DFT results

With r2SCAN, we obtain for orthorhombic Cd16Zn16OTe31 (001) (Cmm2) an E_surf of 0.44 J/m2.

With r2SCAN, we obtain for monoclinic Ga2Ge2O7 (100) (C2/c) an E_surf of 0.96 J/m2.

Calculations on rhombohedral ordered Mg0.5Hg0.5Te (11-20) (R-3m) with r2SCAN+rVV10 yield an E_surf of 0.30 J/m2.

Calculations on tetragonal Zn19SnTe20 (310) (I-4) with r2SCAN+rVV10 yield an E_surf of 0.38 J/m2.